First-principles data

Co2Si in Pnma, #62, Fe dopant on a Si site (FeSi), substituted fraction x = 1/8 by r2SCAN meta-GGA => unit cell dimension a 4.840 Å, unit cell dimension b 3.729 Å, lattice parameter c 6.995 Å, average distance from the impurity site to the 10 nearest atoms 2.435 Å, volume change per atom 0.800 %
Ti2W2N3 in I4/mmm, #139, neutral missing Ti atom (VTi), supercell size: 35 atoms, reference: pure elements by r2SCAN meta-GGA => defect formation enthalpy ΔHf 2.73 eV
(001)-oriented IrSbAs surface in P2_1/c, #14, 8.8 Å thin film by HSEsol => theoretical band gap 0.00 eV; vs expt.: bulk IrSbAs (phase not stated): band gap = 0.4 eV (ceramic, thermal gap, approximate, from data up to 800 K, resistivity vs temperature)
ordered InP0.25Sb0.75 in R3m, #160 by r2SCAN+D3(BJ) => electronic DOS in a window of about ±0.2 eV centered on the Fermi energy 0.037 states/eV per atom
Sr4Ca4SiGe3 in I4mm by SevenNet-l3i5 (machine-learned potential) => speed of sound (shear waves, polycrystal) 2.013 km s⁻¹, Debye temperature ΘD from the average sound velocity 211.1 K
(100)-oriented PdGeBi surface in C2/m, #12, 8.8 Å thin film by HSE06 hybrid DFT (remark: doubtful: it includes the strain energy of another functional's geometry) => surface energy per unit area 0.48 J m⁻²
delta′-SrSiO3 in P2_1/c, #14, H dopant on an O site (HO) (site 3 of 6), substituted fraction x = 1/24 by r2SCAN+D4 => cell spin magnetic moment 1 Bohr magnetons, highest spin magnetic moment among all atomic sites 0.082 Bohr magnetons
CaCoMnGe2 in I-4m2, (100) surface, 7.9 Å film by GAM (remark: doubtful: it includes the strain energy of another functional's geometry) => surface energy per unit area 0.99 J m⁻²
RuIrO4 in I41md, (110) surface, 4.5 Å film by HSE06 hybrid DFT => workfunction 6.05 eV
MoSi2, (101) film, about 12 Å thick, with Ge for the outermost Si by HSE06 hybrid DFT => workfunction 4.95 eV
ordered Cu2Zn0.5Cd0.5GeSe4 in Amm2, #38 by PET-OMat-S (machine-learned potential) => mean atomic volume 23.2 Å^3/atom
CoZnSn, thin film exposing the (100) face, slab thickness of about 10 Å, indexed in the ordered cell, Co atoms nearest the surface replaced with Mn by HSE06 hybrid DFT (remark: doubtful: the cells may be in different spin or electronic states, so their differences needn't come from the stated change) => workfunction 4.43 eV
FePt5 in C2/m, #12 by GGA-PBEsol => formation energy per atom -0.11 eV/atom
(100)-oriented SnHg3Se4 surface in I-42m, #121, 15.7 Å thin film by HSE06 hybrid DFT => theoretical band gap 0.70 eV
Sc3HfCu2 in P4mm, #99 by MGGAC => electronic DOS in a window of about ±0.2 eV centered on the Fermi energy 1.018 states/eV per atom, spin polarisation near the Fermi level 21.75 %, highest spin magnetic moment among all atomic sites 0.347 Bohr magnetons
Ti6Al2N in P-3m1, #164, Zn dopant on an Al site (ZnAl), substituted fraction x = 1/6 by optB88-vdW => electronic DOS in a window of about ±0.4 eV centered on the Fermi energy 1.029 states/eV per atom
ZnAl3 in C2/m, #12, In dopant on a Zn site (InZn), substituted fraction x = 1/9 by GGA-PBEsol => electronic DOS in a window of about ±0.4 eV centered on the Fermi energy 0.376 states/eV per atom
CrV2WN4 in P-6m2 by r2SCAN+rVV10 => electronic DOS in a window of about ±0.4 eV centered on the Fermi energy 0.508 states/eV per atom
AuSbS2 in P-1 by HSE06 hybrid DFT => me* 0.36 mₑ
ordered Zr2.5Ti0.5Zn2 in P4/mmm, #123, neutral missing Zn atom (VZn) (site 1 of 2), supercell size: 40 atoms, reference: pure elements by vdW-DF3-opt1 (remark: doubtful: it includes the strain energy of another functional's geometry) => defect formation enthalpy ΔHf 1.77 eV
MgScZr2 in Pmm2, (110) surface, 5.1 Å film by HSE06 hybrid DFT => workfunction 3.62 eV
In2SbSe in C2/m, #12 by HSE12s+SOC => theoretical band gap 0.00 eV
(100)-oriented SrCa5Zn6 surface in Cmmm, #65, 7.8 Å thin film by HSE12 => theoretical band gap 0.00 eV
(110)-oriented rock-salt PuBi surface, 8.9 Å thin film by GGA-PBEsol (remark: not the ground state) => workfunction 3.91 eV
CoRhF6 in R-3, (11-20) surface, 5.0 Å film by r2SCAN+rVV10 (remark: doubtful: the reference from which the result counts may be unsound) => surface energy per unit area 1.02 J m⁻²
Mg4RhCu in I422, #97 by GGA-PBEsol => formation energy per atom -0.26 eV/atom
α-B, substitutional Cr (CrB) (7-fold site), substituted fraction x = 1/48 by DD-r2SCANH => theoretical maximum bandgap in the neighbourhood of the Fermi energy 1.895 eV, theoretical energy separation between the highest filled and lowest empty states 1.895 eV, cell spin magnetic moment 3 Bohr magnetons, highest spin magnetic moment among all atomic sites 2.808 Bohr magnetons; vs expt.: undoped B (phase not stated): band gap = 1.5 eV (300 K)
Ti3Ir2Pt in P4/mmm, #123 by GGA-PBEsol => compression modulus 235 GPa
NiRh2O4 in I41/amd by GGA-PBEsol => unit cell dimension a 5.969 Å, lattice parameter c 8.384 Å
InAl2NAs2 in Cm, #8, Si dopant on a N site (SiN), substituted fraction x = 1/6 by r2SCAN+rVV10 => substitution energy 2.31 eV
Co4NiIn5 in P4/mmm by HSE06 hybrid DFT (remark: doubtful: it includes the strain energy of another functional's geometry) => formation energy per atom 0.07 eV/atom
PdV2Te6 in C2/m, #12, ultrathin sheet, 2L by rVV10 => workfunction 4.88 eV